[LAK on r2SCAN geometries] amorphous In-Ga-Zn-O (In:Ga:Zn = 4:1:1), O atom (bonded to 3 In and 1 Ga; 2.94 Å from the defect) at an O vacancy holding two H (charge +2; as one H on metal and a hydroxyl; the missing O was bonded to 2 In, 1 Ga and 1 Zn; nearest metals In at 1.6 Å, Ga at 2.4 Å, In at 2.5 Å, Zn at 2.8 Å and In at 3.7 Å) (remark: such values missed their lab check; a learned potential made the glass): quadrupole coupling C_Q of ¹⁷O = 3.40 MHz
[HSE06] diamond cubic Si (Fd-3m), Mn_i, charge +2, spin 5/2, about Td symmetry, nucleus: Si with 4 Si at 2.35 to 2.36 Å, 5.96 Å from the atom with the most spin, mean of 12 alike (remark: the isotropic part lacks core polarization): isotropic ²⁹Si hyperfine coupling a = -0.39 MHz, axial ²⁹Si hyperfine coupling b (A∥ = a + 2b) = -0.17 MHz
[B2GP-PLYP-D3(BJ)//ωB97X-D3(BJ)] gas-phase reaction e + AlH3(NH3) → AlH2(NH3) + H⁺ + 2e (remark: not checked against measurements): thermochemical threshold energy at 0 K = 17.25 eV
[LAK on r2SCAN geometries] amorphous Ga-Zn oxide (Ga:Zn = 2:1), Zn atom (neighbours O at 1.93, 1.95, 2.08 and 2.10 Å; H at 1.79 Å; nearest metal Zn at 2.94 Å; 1.79 Å from the defect) at interstitial H (charge 0; as H on metal; nearest metals Zn at 1.8 Å, Zn at 1.9 Å, Zn at 2.8 Å, Zn at 3.1 Å and Ga at 3.3 Å) (remark: a learned potential made the glass; the isotropic part lacks core polarization; this form is never the stable one in HSE06): isotropic ⁶⁷Zn hyperfine coupling = -48.2 MHz, principal ⁶⁷Zn hyperfine value (smallest in size) = -30.8 MHz, principal ⁶⁷Zn hyperfine value (middle in size) = -51.3 MHz, principal ⁶⁷Zn hyperfine value (largest in size) = -62.7 MHz